Relaxed structures from a DFT study of interstitial O near the interface of amorphous HfO2 on amorphous Al2O3

They can include metastable forms and reference structures, such as a clean host or a free molecule. Learned potentials proposed many of the starting structures, and made any amorphous part.

A periodic cell (Al52Hf40O159), relaxed in r2SCAN:
251
Lattice="11 0 0 0 11 0 0 0 23.3476" pbc="T T T"
Al 3.337 7.144 0.017
O 0.777 4.512 0.117
Hf 0.074 6.555 0.216
Hf 1.184 9.474 0.328
Hf 4.676 2.253 0.422
O 2.406 0.141 0.534
O 9.681 3.095 0.503
O 3.773 5.422 0.52
O 7.193 7.278 0.598
Hf 8.17 1.877 0.835
Hf 4.502 9.963 0.981
O 10.093 8.26 1.121
Hf 8.093 8.966 1.061
O 1.766 7.59 1.167
O 4.446 7.784 1.338
O 8.61 0.024 1.49
O 7.469 4.947 1.518
O 0.991 1.93 1.655
O 6.338 9.851 1.713
Hf 5.339 5.768 1.879
O 4.387 1.097 2.001
O 5.027 3.701 1.976
O 10.248 5.673 1.969
Hf 0.163 3.789 2.105
O 0.852 9.868 2.342
Hf 2.265 0.646 2.739
O 7.053 1.797 2.669
O 3.409 9.877 2.663
O 1.72 4.418 3.035
Hf 2.867 7.941 3.089
Hf 10.618 8.349 3.144
Hf 8.49 5.3 3.203
O 8.451 9.032 3.155
O 3.906 6.24 3.347
Hf 7.348 10.863 3.349
O 9.65 3.516 3.461
O 6.638 6.426 3.466
Hf 5.189 2.507 3.624
O 1.112 7.19 3.698
O 3.372 1.781 4.102
O 9.389 6.948 4.189
O 1.139 0.796 4.407
O 7.336 4.161 4.444
O 6.151 9.539 4.469
O 8.87 0.639 4.553
O 4.584 4.176 4.595
Hf 2.664 5.06 4.646
Hf 7.413 7.919 4.737
O 6.124 0.763 4.914
Hf 8.598 2.658 5.049
O 3.123 8.421 5
O 10.732 9.129 5.003
O 6.448 2.12 5.377
Hf 10.665 0.069 5.508
O 1.821 3.472 5.534
Hf 5.807 5.503 5.646
O 5.631 7.493 5.817
O 1.399 6.045 6.05
O 7.732 6.233 5.956
Hf 4.587 9.244 5.962
O 3.978 0.174 6.143
Hf 2.496 1.562 6.059
O 10.072 5.078 6.126
Hf 10.605 7.146 6.065
O 10.344 2.11 6.204
O 8.43 8.829 6.155
O 3.86 5.563 6.663
O 1.308 10.99 6.815
O 4.149 2.719 6.893
O 8.212 3.211 6.936
Hf 0.627 4.088 7.043
Hf 5.483 1.201 7.281
O 0.924 8.202 7.337
O 6.307 4.9 7.513
Hf 8.435 5.155 7.523
O 9.831 10.69 7.465
O 7.601 0.88 7.585
Hf 7.856 9.897 7.64
O 5.812 10.078 7.633
Hf 2.551 6.945 7.713
O 1.592 2.397 7.847
O 9.61 6.991 7.832
O 3.707 8.643 7.855
Hf 9.348 1.835 8.105
Hf 4.619 4.129 8.324
O 1.52 5.278 8.407
Hf 0.598 9.944 8.388
O 10.091 3.826 8.469
O 3.876 0.77 8.71
O 5.825 2.512 8.834
O 4.067 5.946 9.299
O 10.994 0.839 9.398
O 8.367 9.239 9.401
Hf 4.288 9.886 9.432
Hf 2.19 1.661 9.646
O 8.38 5.521 9.556
O 3.186 3.517 9.7
O 2.111 10.325 9.738
O 2.079 7.29 9.886
Hf 9.409 7.355 9.873
O 10.946 8.723 9.936
O 8.812 2.208 10.005
O 5.804 8.456 10.027
Hf 2.153 5.247 10.325
O 5.878 10.996 10.367
Hf 9.582 4.063 10.545
O 0.783 3.774 10.574
Hf 5.523 2.018 10.794
O 5.55 4.039 10.918
Hf 4.618 7.079 10.891
O 10.53 6.061 11.014
Hf 7.234 9.646 11.088
O 3.628 8.875 11.198
Hf 10.2 0.827 11.307
O 3.688 1.486 11.252
Hf 1.51 8.862 11.335
O 8.395 7.905 11.526
O 1.272 1.442 11.619
O 8.271 0.264 11.779
O 3.206 5.991 12.001
O 10.153 2.693 12.12
O 8.267 4.456 12.08
Al 6.53 4.746 12.117
O 6.184 6.503 12.068
O 10.991 10.107 12.115
Al 0.862 3.169 12.245
O 6.471 2.062 12.64
Al 2.74 1.207 12.745
Al 10.742 6.283 12.776
O 1.116 7.453 12.841
Al 7.512 7.356 12.998
O 6.813 9.108 13.014
O 0.638 4.779 13.1
O 2.137 10.452 13.222
Al 8.122 1.343 13.312
O 2.247 2.921 13.365
O 9.081 6.354 13.589
Al 2.741 6.627 13.629
O 4.251 0.646 13.651
O 9.825 0.724 13.696
O 6.598 4.577 13.898
Al 0.347 10.662 13.873
Al 8.387 4.544 13.999
O 3.554 8.204 14
Al 5.632 1.567 14.146
O 8.636 2.805 14.304
Al 3.585 10.024 14.267
O 7.02 0.497 14.525
O 4.375 5.862 14.472
Al 1.528 4.097 14.676
O 6.758 7.297 14.75
Al 6.831 9.737 14.676
O 0.878 1.202 14.878
Al 10.226 2.109 14.914
Al 4.906 7.527 15.015
Al 5.374 4.601 15.138
O 1.953 5.847 15.071
O 10.835 9.632 15.217
O 10.839 3.808 15.344
O 5.182 9.504 15.315
O 5.22 2.786 15.39
O 8.231 9.181 15.608
O 8.437 5.197 15.805
O 3.081 10.819 15.783
Al 8.216 7.301 15.884
Al 2.2 1.35 16.033
O 2.412 3.206 15.985
O 9.986 7.075 16.218
O 9.674 1.211 16.336
Al 9.334 10.413 16.345
Al 10.257 5.183 16.437
Al 0.062 8.448 16.507
O 4.301 7.331 16.677
Al 2.297 6.263 16.808
O 5.853 4.892 16.878
Al 4.352 10.302 17.001
Al 5.518 2.38 17.157
O 1.632 7.921 17.151
Al 7.636 4.663 17.328
O 0.743 5.501 17.348
O 5.328 0.707 17.385
O 7.256 2.85 17.357
O 7.363 7.172 17.478
Al 8.525 1.656 17.562
O 10.345 9.685 17.634
O 8.02 10.98 17.597
O 2.497 1.554 17.741
Al 2.545 3.393 17.774
Al 5.616 7.615 17.803
O 9.603 4.383 17.942
O 3.202 5.176 17.905
O 5.52 9.326 18.031
O 2.964 10.072 18.194
O 4.417 3.159 18.404
Al 4.913 4.975 18.451
Al 2.126 8.661 18.682
Al 6.854 10.277 18.677
O 1.178 3.54 18.944
Al 0.171 5.041 19.02
O 9.132 2.064 19.137
O 7.625 5.138 19.066
Al 2.693 0.507 19.24
O 5.329 6.582 19.17
Al 10.693 10.379 19.231
Al 8.018 6.994 19.257
O 0.861 0.634 19.537
O 9.736 6.901 19.501
O 7.658 8.885 19.489
Al 8.825 3.852 19.585
O 0.692 8.998 19.672
O 3.072 7.919 19.937
O 1.127 6.255 19.958
O 6.712 0.441 20.094
Al 1.005 2.301 20.188
O 2.758 1.987 20.285
O 5.365 4.433 20.256
Al 3.99 3.204 20.369
Al 0.02 7.564 20.445
O 9.46 10.807 20.393
Al 8.268 1.298 20.538
O 10.278 4.239 20.537
O 3.782 10.639 20.531
Al 2.706 6.31 20.765
O 7.849 3.063 20.873
Al 5.742 6.097 20.963
O 7.283 6.998 20.995
O 2.997 4.53 21.102
Al 3.994 8.887 21.138
Al 5.285 0.306 21.246
Al 7.268 8.742 21.198
O 5.076 2.241 21.411
O 5.677 9.381 21.528
Al 6.385 3.492 21.647
O 4.343 6.965 21.71
O 0.476 2.41 21.894
Al 9.551 10.67 22.137
O 0.104 8.103 22.154
O 8.482 1.045 22.325
Al 10.378 3.873 22.335
O 6.4 5.108 22.386
O 1.966 6.349 22.417
O 8.412 9.338 22.418
O 9.462 5.553 22.699
O 3.136 8.955 22.784
Al 2.527 4.555 22.871
O 0.095 10.966 22.883
O 5.123 0.377 23.02
O 2.821 2.786 23.208
Al 1.339 1.529 23.259
O 6.601 2.72 23.308
Al 7.785 5.751 23.28

A periodic cell (Al52Hf40O159, charge +1, net moment 1 μB), relaxed in r2SCAN:
251
Lattice="11 0 0 0 11 0 0 0 23.3476" pbc="T T T"
O 0.774 4.541 0.08
Hf 0.077 6.589 0.129
Hf 4.708 2.335 0.403
Hf 1.198 9.493 0.373
O 9.691 3.103 0.499
O 3.764 5.476 0.502
O 2.417 0.161 0.585
O 7.143 7.262 0.647
Hf 8.188 1.853 0.801
Hf 4.565 10.006 0.977
O 1.76 7.561 1.14
O 10.149 8.324 1.071
Hf 8.107 8.955 1.075
O 4.432 7.86 1.31
O 8.663 10.992 1.46
O 7.541 4.964 1.563
O 1.008 1.957 1.681
Hf 5.348 5.867 1.836
O 6.377 9.861 1.764
O 5.089 3.817 1.919
O 4.374 1.252 1.998
O 10.352 5.853 2.015
Hf 0.18 3.844 2.051
O 1.03 9.666 2.426
O 7 1.7 2.58
O 3.557 9.989 2.7
Hf 2.393 0.737 2.763
O 1.767 4.347 2.989
Hf 2.904 8.059 3.048
Hf 10.721 8.021 3.052
O 8.487 8.954 3.139
Hf 8.399 5.224 3.32
O 3.931 6.328 3.305
O 9.702 3.564 3.428
Hf 7.553 10.899 3.357
O 6.602 6.407 3.518
Hf 5.261 2.668 3.591
O 1.314 7 3.703
O 3.49 1.848 4.158
O 9.4 6.879 4.212
O 9.323 0.622 4.257
O 7.246 3.863 4.33
O 1.323 0.779 4.474
O 4.538 4.262 4.582
Hf 2.569 5.224 4.557
O 6.343 9.728 4.641
Hf 7.438 7.928 4.723
O 10.819 8.978 4.892
Hf 8.81 2.589 5.024
O 3.169 8.529 4.968
O 7.319 1.133 5.154
O 6.014 1.705 5.401
Hf 10.832 10.909 5.427
O 1.893 3.551 5.568
Hf 5.687 5.566 5.665
O 7.709 6.054 5.824
O 5.723 7.59 5.852
Hf 4.621 9.307 5.979
Hf 2.578 1.634 6.085
O 9.981 4.936 6.079
O 1.238 6.044 6.058
Hf 10.439 7.146 6.091
O 4.073 0.242 6.202
O 10.421 2.047 6.242
O 8.573 8.621 6.202
O 3.763 5.868 6.451
O 8.144 3.072 6.903
O 1.413 10.975 6.87
Hf 0.61 4.093 7.019
O 4.243 2.814 7.11
O 0.809 8.212 7.322
Hf 5.532 1.202 7.424
O 9.865 10.629 7.363
Hf 8.371 5.024 7.492
O 6.223 4.977 7.551
Hf 2.476 6.961 7.581
Hf 7.895 9.824 7.609
O 5.838 10.041 7.694
O 3.638 8.674 7.828
O 7.628 0.785 7.851
O 1.602 2.41 7.868
O 9.546 6.834 7.861
Hf 9.388 1.765 8.093
O 10.042 3.787 8.447
O 1.459 5.343 8.408
Hf 0.633 9.952 8.377
Hf 4.767 4.073 8.638
O 3.898 0.762 8.785
O 5.942 2.462 9.013
O 3.94 6.018 9.31
O 10.974 0.766 9.399
O 8.416 9.186 9.371
Hf 4.269 9.834 9.426
O 8.334 5.44 9.572
Hf 2.174 1.665 9.659
O 3.111 3.562 9.752
O 2.114 10.324 9.788
Hf 9.384 7.255 9.863
O 1.903 7.411 9.876
O 8.886 2.15 10.037
O 5.824 8.42 10.031
O 0.003 8.592 9.968
Hf 2.035 5.238 10.318
O 0.749 3.695 10.541
Hf 9.558 4.014 10.539
O 5.813 10.926 10.479
Hf 5.537 1.901 10.916
O 5.511 4.05 10.868
Hf 4.675 7.026 10.915
O 10.572 5.993 10.98
Hf 7.262 9.608 11.079
O 3.614 8.768 11.159
Hf 10.159 0.862 11.324
O 3.661 1.535 11.28
Hf 1.499 8.938 11.432
O 8.406 7.858 11.512
O 1.249 1.421 11.631
O 8.22 0.276 11.791
O 3.15 6.032 11.942
O 8.245 4.39 12.077
Al 6.518 4.684 12.12
O 6.221 6.45 12.075
O 10.937 10.108 12.113
O 10.156 2.706 12.177
Al 0.867 3.157 12.245
O 6.444 2.104 12.715
Al 2.716 1.21 12.763
Al 10.746 6.263 12.758
O 1.085 7.465 12.845
O 0.703 4.793 13.049
Al 7.534 7.317 13.003
O 6.84 9.076 12.995
O 2.124 10.414 13.187
Al 8.097 1.327 13.355
O 2.249 2.913 13.366
O 4.237 0.63 13.639
O 9.092 6.304 13.553
Al 2.724 6.62 13.61
O 9.8 0.715 13.697
O 6.59 4.569 13.903
Al 0.316 10.662 13.88
Al 8.379 4.521 14.008
O 3.544 8.193 13.972
Al 5.601 1.544 14.21
O 8.609 2.785 14.334
Al 3.579 10.005 14.265
O 4.372 5.856 14.433
O 6.992 0.466 14.528
Al 1.535 4.1 14.669
O 6.764 7.296 14.744
Al 6.827 9.699 14.667
O 0.88 1.193 14.848
Al 10.221 2.112 14.905
Al 4.897 7.519 15
Al 5.365 4.604 15.141
O 1.956 5.846 15.058
O 10.827 9.625 15.212
O 10.826 3.825 15.287
O 5.169 9.487 15.285
O 5.193 2.793 15.406
O 8.228 9.177 15.611
O 8.43 5.201 15.796
O 3.067 10.813 15.766
Al 8.208 7.305 15.904
Al 2.188 1.347 16.035
O 2.388 3.2 15.981
O 9.981 7.075 16.203
O 9.687 1.21 16.332
Al 10.252 5.185 16.421
Al 9.324 10.413 16.353
Al 0.058 8.446 16.507
O 4.303 7.323 16.661
Al 2.295 6.263 16.8
O 5.854 4.893 16.874
Al 4.346 10.311 16.995
O 1.636 7.924 17.134
Al 5.519 2.392 17.17
O 5.325 0.716 17.338
Al 7.641 4.659 17.325
O 0.743 5.492 17.322
O 7.259 2.85 17.355
O 7.354 7.175 17.482
Al 8.536 1.662 17.559
O 10.343 9.689 17.629
O 8.019 10.988 17.59
O 2.511 1.556 17.735
Al 2.546 3.394 17.773
Al 5.607 7.621 17.8
O 9.604 4.37 17.919
O 3.207 5.173 17.887
O 5.524 9.336 18.008
O 2.971 10.086 18.185
O 4.424 3.166 18.414
Al 4.918 4.983 18.452
Al 2.139 8.669 18.663
Al 6.86 10.278 18.675
O 1.18 3.541 18.938
Al 0.178 5.045 19.003
O 9.15 2.059 19.131
O 7.636 5.137 19.059
Al 2.705 0.517 19.244
O 5.322 6.589 19.167
Al 10.707 10.391 19.223
Al 8.015 6.994 19.258
O 0.875 0.644 19.535
O 9.739 6.899 19.46
O 7.648 8.888 19.489
Al 8.84 3.852 19.575
O 0.706 9.008 19.64
O 1.143 6.274 19.907
O 3.09 7.943 19.92
O 6.722 0.449 20.086
Al 1.017 2.308 20.193
O 2.771 2.003 20.282
O 5.389 4.448 20.258
Al 4.004 3.219 20.368
Al 0.024 7.575 20.393
O 9.477 10.794 20.394
Al 8.29 1.288 20.533
O 10.29 4.256 20.525
O 3.805 10.662 20.523
Al 2.717 6.333 20.731
O 7.881 3.063 20.871
Al 5.74 6.112 20.975
O 7.281 7.005 20.992
O 3.014 4.556 21.08
Al 3.994 8.912 21.14
Al 7.262 8.75 21.201
Al 5.302 0.331 21.253
O 5.098 2.264 21.406
Al 6.415 3.515 21.63
O 5.679 9.405 21.56
O 4.346 6.999 21.704
O 0.483 2.413 21.898
O 0.075 8.117 22.093
Al 9.574 10.637 22.141
O 8.499 1.021 22.314
Al 10.375 3.872 22.32
O 6.4 5.123 22.407
O 1.962 6.374 22.369
O 8.41 9.321 22.423
O 9.45 5.549 22.708
Al 2.534 4.587 22.849
O 3.112 8.988 22.772
O 0.106 10.972 22.909
O 5.158 0.433 23.034
O 2.833 2.821 23.199
Al 1.349 1.544 23.284
O 6.651 2.75 23.286
Al 7.79 5.747 23.315
Al 3.313 7.181 23.341

A periodic cell (Al52Hf40O159, charge +1, net moment 1 μB), relaxed in r2SCAN:
251
Lattice="11 0 0 0 11 0 0 0 23.3476" pbc="T T T"
O 0.762 4.472 0.156
Hf 0.068 6.512 0.225
Hf 1.204 9.465 0.349
O 2.434 0.134 0.543
Hf 4.681 2.259 0.477
O 9.68 3.041 0.524
O 3.774 5.391 0.495
O 7.158 7.21 0.638
Hf 8.163 1.825 0.833
Hf 4.534 9.908 0.903
O 10.092 8.199 1.143
Hf 8.099 8.892 1.075
O 1.761 7.552 1.17
O 4.456 7.758 1.273
O 8.58 10.955 1.496
O 7.505 4.919 1.597
O 1.01 1.895 1.698
Hf 5.395 5.77 1.795
O 6.323 9.755 1.772
O 5.074 3.722 1.97
O 10.199 5.613 2.034
O 4.404 1.131 2.079
Hf 0.063 3.722 2.148
O 0.901 9.807 2.375
O 3.437 9.829 2.559
O 7.078 1.73 2.697
Hf 2.357 0.664 2.779
O 1.644 4.381 3.025
Hf 2.928 7.918 3.008
Hf 10.703 8.24 3.132
O 3.909 6.203 3.229
O 8.473 8.973 3.152
Hf 7.371 10.815 3.326
Hf 8.441 5.222 3.354
O 9.511 3.433 3.542
O 6.597 6.428 3.477
Hf 5.245 2.624 3.689
O 1.23 7.076 3.696
O 3.387 1.929 4.15
O 9.453 6.93 4.192
O 1.179 0.883 4.411
O 7.017 3.924 4.352
O 8.881 0.465 4.535
Hf 2.549 5.197 4.539
O 4.448 4.249 4.605
Hf 7.527 7.864 4.718
O 6.381 9.64 4.713
O 3.806 10.608 4.785
Hf 8.333 2.436 5.037
O 3.3 8.186 4.994
O 10.818 9.103 4.959
O 6.331 1.533 5.245
Hf 10.728 0.07 5.465
O 1.746 3.597 5.535
Hf 5.771 5.448 5.61
O 7.793 5.949 5.67
O 5.815 7.456 5.919
O 3.913 0.184 6.016
Hf 4.739 9.093 5.997
Hf 2.432 1.788 6.075
O 10.222 2.018 6.136
O 10.111 5.16 6.143
O 1.419 6.12 6.106
Hf 10.577 7.238 6.127
O 8.587 8.593 6.224
O 3.888 5.6 6.75
O 1.359 0.088 6.824
O 4.223 2.756 6.878
O 8.128 3.184 6.868
Hf 0.642 4.265 7.088
Hf 5.636 1.289 7.287
O 0.957 8.254 7.358
O 9.878 10.624 7.411
O 6.341 4.974 7.505
Hf 8.455 5.115 7.489
O 5.86 10.157 7.543
O 7.698 0.863 7.625
Hf 7.919 9.861 7.564
Hf 2.601 6.975 7.731
O 1.541 2.518 7.837
O 3.754 8.693 7.842
O 9.604 6.959 7.868
Hf 9.432 1.825 8.071
O 10.055 3.846 8.406
Hf 4.677 4.195 8.377
Hf 0.637 9.975 8.386
O 3.855 0.786 8.524
O 1.447 5.443 8.494
O 5.894 2.545 8.836
O 4.071 5.976 9.33
O 8.348 9.244 9.345
O 10.992 0.866 9.362
Hf 4.281 9.974 9.427
O 8.384 5.517 9.538
Hf 2.185 1.704 9.61
O 3.172 3.562 9.659
O 2.137 10.398 9.728
Hf 9.43 7.365 9.877
O 10.976 8.741 9.931
O 8.845 2.229 9.984
O 2.22 7.376 9.983
O 5.766 8.513 10
O 5.894 0.048 10.282
Hf 2.162 5.278 10.368
O 0.786 3.788 10.544
Hf 9.562 4.083 10.534
Hf 5.578 2.036 10.813
O 5.556 4.057 10.861
Hf 4.533 7.192 10.905
O 10.545 6.075 11.01
Hf 7.223 9.663 11.051
O 3.713 1.486 11.171
O 3.647 9.03 11.249
Hf 10.177 0.87 11.296
Hf 1.522 8.932 11.385
O 8.378 7.931 11.496
O 1.288 1.465 11.565
O 8.246 0.296 11.751
O 8.237 4.468 12.049
O 3.216 5.991 12.032
O 6.145 6.555 12.037
O 10.162 2.722 12.118
Al 6.501 4.806 12.079
O 10.97 10.15 12.103
Al 0.87 3.187 12.222
Al 2.751 1.216 12.692
O 6.457 2.078 12.652
Al 10.747 6.299 12.777
O 1.113 7.482 12.838
Al 7.493 7.381 12.976
O 6.81 9.139 12.984
O 0.668 4.799 13.075
O 2.12 10.465 13.195
Al 8.104 1.35 13.318
O 2.252 2.915 13.339
O 4.245 0.652 13.609
O 9.07 6.36 13.559
O 9.807 0.747 13.675
Al 2.743 6.628 13.651
O 6.572 4.609 13.863
Al 0.325 10.688 13.874
Al 8.361 4.56 13.981
O 3.545 8.214 13.991
Al 5.614 1.567 14.157
Al 3.577 10.035 14.247
O 8.615 2.822 14.288
O 7.005 0.499 14.519
O 4.365 5.88 14.489
Al 1.525 4.097 14.669
O 6.753 7.328 14.732
Al 6.825 9.734 14.665
O 0.856 1.214 14.875
Al 10.205 2.126 14.908
Al 4.897 7.547 15.022
Al 5.371 4.614 15.133
O 1.939 5.847 15.075
O 10.823 9.642 15.208
O 10.827 3.823 15.318
O 5.172 9.514 15.299
O 5.211 2.8 15.382
O 8.222 9.19 15.608
O 8.42 5.204 15.795
O 3.073 10.827 15.762
Al 8.204 7.309 15.887
Al 2.186 1.352 16.028
O 2.4 3.205 15.98
O 9.978 7.077 16.205
O 9.643 1.216 16.322
Al 10.243 5.185 16.431
Al 9.322 10.416 16.353
Al 0.055 8.452 16.495
O 4.301 7.348 16.683
Al 2.276 6.255 16.815
O 5.847 4.891 16.877
Al 4.344 10.303 16.99
O 1.619 7.915 17.147
Al 5.508 2.389 17.152
Al 7.634 4.657 17.328
O 0.729 5.487 17.348
O 5.31 0.716 17.359
O 7.246 2.847 17.353
O 7.356 7.171 17.483
Al 8.509 1.651 17.567
O 10.346 9.687 17.631
O 8.016 10.971 17.616
O 2.494 1.549 17.736
Al 2.54 3.388 17.775
Al 5.61 7.619 17.816
O 9.589 4.373 17.938
O 3.196 5.175 17.907
O 5.514 9.334 18.03
O 2.956 10.064 18.188
O 4.415 3.162 18.415
Al 4.911 4.975 18.455
Al 2.115 8.652 18.678
Al 6.853 10.264 18.694
O 1.176 3.524 18.949
Al 0.162 5.018 19.019
O 9.112 2.052 19.145
O 7.614 5.12 19.071
Al 2.693 0.498 19.234
O 5.332 6.574 19.18
Al 10.693 10.367 19.234
Al 7.997 6.976 19.271
O 0.862 0.622 19.542
O 9.714 6.891 19.515
O 7.622 8.865 19.516
Al 8.815 3.838 19.597
O 0.684 8.981 19.679
O 3.062 7.899 19.93
O 1.111 6.239 19.951
O 6.706 0.419 20.117
Al 1.012 2.287 20.2
O 2.765 1.968 20.287
O 5.37 4.423 20.286
Al 3.993 3.191 20.377
Al 0.007 7.546 20.449
O 9.459 10.783 20.402
O 10.278 4.209 20.546
O 3.798 10.623 20.532
Al 8.268 1.276 20.551
Al 2.688 6.281 20.754
O 7.855 3.047 20.905
Al 5.736 6.076 20.988
O 7.269 6.973 21.016
O 2.981 4.503 21.103
Al 3.983 8.87 21.127
Al 7.243 8.715 21.225
Al 5.282 0.313 21.268
O 5.075 2.231 21.43
O 5.655 9.356 21.61
Al 6.383 3.477 21.67
O 4.323 6.941 21.702
O 0.486 2.381 21.915
Al 9.553 10.622 22.144
O 0.089 8.059 22.17
O 8.481 1 22.337
Al 10.383 3.833 22.347
O 6.391 5.088 22.446
O 1.941 6.308 22.415
O 8.406 9.293 22.439
O 9.46 5.501 22.726
O 3.109 8.927 22.766
Al 2.511 4.521 22.88
O 0.086 10.927 22.916
O 5.173 0.391 23.055
O 2.828 2.763 23.233
Al 1.357 1.519 23.294
O 6.612 2.703 23.332
Al 7.805 5.686 23.34
Al 3.325 7.101 23.332
